Calculated properties

According to r2SCAN, KSeO2F (P21/m) has a stiffness coefficient c11 of 50.6 GPa, a stiffness coefficient c12 of 17.2 GPa, a stiffness coefficient c13 of 10.3 GPa, a stiffness coefficient c22 of 39.2 GPa, a stiffness coefficient c23 of 8.7 GPa and a stiffness coefficient c33 of 33.3 GPa.
At the r2SCAN level, Nb₈Zn (I4/mmm) shows a stiffness coefficient c11 of 195 GPa, a stiffness coefficient c12 of 183 GPa, a stiffness coefficient c13 of 134 GPa, a stiffness coefficient c33 of 235 GPa, a stiffness coefficient c44 of 36.5 GPa and a stiffness coefficient c66 of 18.9 GPa.
According to r2SCAN, PtCu₄Au₃ (I4/mmm) has a stiffness coefficient c11 of 234 GPa, a stiffness coefficient c12 of 142 GPa, a stiffness coefficient c13 of 153 GPa, a stiffness coefficient c33 of 189 GPa, a stiffness coefficient c44 of 73.6 GPa and a stiffness coefficient c66 of 62.3 GPa.
At the r2SCAN level, Cs₃KZn₂Sn₂ (Pm) shows a stiffness coefficient c46 of 2.2 GPa.
According to r2SCAN, Ni₈GaGe₂ (Immm) has a stiffness coefficient c44 of 108 GPa, a stiffness coefficient c55 of 88.9 GPa and a stiffness coefficient c66 of 109 GPa.
At the r2SCAN level, LaAg₂Zn (C2/c) (remark: elastically unstable) shows a stiffness coefficient c44 of -7.5 GPa, a stiffness coefficient c55 of 25.6 GPa, a stiffness coefficient c66 of 25.2 GPa, a stiffness coefficient c15 of 0.0 GPa, a stiffness coefficient c25 of 10.8 GPa and a stiffness coefficient c35 of -10.6 GPa.
At the r2SCAN+rVV10 level, C₄H₁₂CuN₁₀O₂ (P2₁/c) shows a stiffness coefficient c46 of -6.4 GPa.
According to r2SCAN, BaIn(BF4)F2 (P1) has a stiffness coefficient c24 of -1.5 GPa, a stiffness coefficient c25 of 1.8 GPa, a stiffness coefficient c26 of -0.6 GPa, a stiffness coefficient c34 of -0.3 GPa, a stiffness coefficient c35 of 0.7 GPa and a stiffness coefficient c36 of 1.2 GPa.
At the r2SCAN+rVV10 level, C₅H₁₀N₂O (Cc) shows a stiffness coefficient c11 of 19.5 GPa, a stiffness coefficient c12 of 8.9 GPa, a stiffness coefficient c13 of 10.2 GPa, a stiffness coefficient c22 of 17.0 GPa, a stiffness coefficient c23 of 9.5 GPa and a stiffness coefficient c33 of 14.6 GPa.
According to r2SCAN, YPd₄Pt (C2/m) has a stiffness coefficient c11 of 235 GPa, a stiffness coefficient c12 of 119 GPa, a stiffness coefficient c13 of 113 GPa, a stiffness coefficient c22 of 228 GPa, a stiffness coefficient c23 of 118 GPa and a stiffness coefficient c33 of 266 GPa.
At the r2SCAN level, Hf₃CSb (Cmcm) shows a stiffness coefficient c44 of 77.0 GPa, a stiffness coefficient c55 of 108 GPa and a stiffness coefficient c66 of 122 GPa.
According to r2SCAN, Ag₂CuAuF₆ (P-1) has a stiffness coefficient c44 of 9.6 GPa, a stiffness coefficient c55 of 26.6 GPa, a stiffness coefficient c66 of 26.3 GPa, a stiffness coefficient c14 of -1.9 GPa, a stiffness coefficient c15 of 23.2 GPa and a stiffness coefficient c16 of 17.2 GPa.
According to r2SCAN, MnRh₆Ga₅ (Cmmm) has a stiffness coefficient c11 of 336 GPa, a stiffness coefficient c12 of 135 GPa, a stiffness coefficient c13 of 155 GPa, a stiffness coefficient c22 of 336 GPa, a stiffness coefficient c23 of 152 GPa and a stiffness coefficient c33 of 315 GPa.
According to r2SCAN, Hf₇TiO₁₆ (P1) has a stiffness coefficient c24 of -23.5 GPa, a stiffness coefficient c25 of 19.5 GPa, a stiffness coefficient c26 of 1.2 GPa, a stiffness coefficient c34 of -36.8 GPa, a stiffness coefficient c35 of 19.8 GPa and a stiffness coefficient c36 of 15.6 GPa.
According to r2SCAN, MgTaPd6 (P4/mmm) has a stiffness coefficient c11 of 241 GPa, a stiffness coefficient c12 of 151 GPa, a stiffness coefficient c13 of 139 GPa, a stiffness coefficient c33 of 224 GPa, a stiffness coefficient c44 of 102 GPa and a stiffness coefficient c66 of 106 GPa.
According to r2SCAN, SrNb₄O₈ (Cm) has a stiffness coefficient c11 of 289 GPa, a stiffness coefficient c12 of 111 GPa, a stiffness coefficient c13 of 115 GPa, a stiffness coefficient c22 of 309 GPa, a stiffness coefficient c23 of 106 GPa and a stiffness coefficient c33 of 276 GPa.